Calculated properties

VTiCa₂N₄ (10-1) surface (P2₁/m, no. 11); r²SCAN; surface energy 1.22 J/m²
AlMn₃Y₂ (11-20) surface (R-3m, no. 166); r²SCAN; surface energy 1.46 J/m²
CuNiV₂Si₂ (110) surface (Pmn2₁, no. 31); r²SCAN; surface energy 2.32 J/m²
AlCoNa₂O₄ (20-1) surface (P2/m, no. 10), NM calculation; r²SCAN; surface energy 1.47 J/m²